Computed values

| Crystal | Symmetry | System | Functional | Remark | Result |
|---|---|---|---|---|---|
| RbCdTlCl6 | P312 | on the lattice of CsCdTlCl6 | PBEsol | - | lowest optical phonon at the zone centre (negative if imaginary) 41.13 cm⁻¹ |
| Pd3Pt3Ag2 | C2/m | - | r2SCAN | doubtful | energy of mixing from Pd3Ag and Pt3Ag in the Cmmm structure -9.453 meV/atom |